DFT results

- zinc-blende ZnS (F-43m), W on Zn's site: r²SCAN with HSE06 band edges 0–0 transition energy for electron capture starting from charge state +2 1.79 eV, structural relaxation energy after a defect of charge +2 captures an electron 0.26 eV, mean phonon energy E<sub>ph</sub> for capture of an electron by the +2 charge state 26 meV, lower limit of the Huang-Rhys parameter for electron capture at q = +2 9.9, classical electron capture barrier ΔE<sub>b</sub> (initial charge +2) 2.30 eV, emission FWHM at 300 K for electron capture in charge state +2 0.28 eV
- Ga<sub>3</sub>AlP<sub>4</sub> (P-43m, No. 215), substitutional Li on the Ga site (Li<sub>Ga</sub>), alloy with an ordered atomic arrangement: HSE06 (remark: may be too deep) 0–0 transition energy for electron capture starting from charge state -1 1.61 eV, structural relaxation energy after a defect of charge -1 captures an electron 0.37 eV, mean phonon energy E<sub>ph</sub> for capture of an electron by the -1 charge state 35 meV, lower limit of the Huang-Rhys parameter for electron capture at q = -1 10.8, classical electron capture barrier ΔE<sub>b</sub> (initial charge -1) 1.04 eV, PL peak position for radiative electron capture by the -1 charge state 1.24 eV
- Mg<sub>3</sub>CdTe<sub>4</sub> (P-43m, No. 215), substitutional Fe on the Mg site (Fe<sub>Mg</sub>), alloy with an ordered atomic arrangement: DD-RSH-CAM (remark: this method missed its lab check on levels) 0–0 transition energy for electron capture starting from charge state +1 3.07 eV, structural relaxation energy after a defect of charge +1 captures an electron 0.27 eV, mean phonon energy E<sub>ph</sub> for capture of an electron by the +1 charge state 24 meV, lower limit of the Huang-Rhys parameter for electron capture at q = +1 11.2, classical electron capture barrier ΔE<sub>b</sub> (initial charge +1) 7.15 eV, PL peak position for radiative electron capture by the +1 charge state 2.80 eV